First-principles data

## ZrTiZnIn (P4mm)
PET-OMat-S (machine-learned potential) results
elastic tensor component C44: 70.31 GPa
ν_VRH: 0.308
polycrystalline longitudinal sound velocity: 4.629 km/s
polycrystalline shear wave velocity: 2.440 km/s
θD from the mean sound velocity: 304.9 K

## CdCoNiPb (F-43m)
HSE results
elastic tensor component C44: 33.12 GPa
max. atomic spin moment ms: 1.952 Bohr magnetons
ν_VRH: 0.362
polycrystalline longitudinal sound velocity: 3.429 km/s
polycrystalline shear wave velocity: 1.594 km/s
θD from the mean sound velocity: 208.1 K

## NbPt (P4/mmm)
MACE-MPA-0 (machine-learned potential) results
elastic tensor component C44: 128.9 GPa
ν_VRH: 0.305
polycrystalline longitudinal sound velocity: 5.174 km/s
polycrystalline shear wave velocity: 2.740 km/s
θD from the mean sound velocity: 358.1 K

## KZnSb (P4/nmm)
GGA-PBEsol results
elastic tensor component C44: 10.48 GPa
ν_VRH: 0.276
polycrystalline longitudinal sound velocity: 3.137 km/s
polycrystalline shear wave velocity: 1.745 km/s
θD from the mean sound velocity: 190.3 K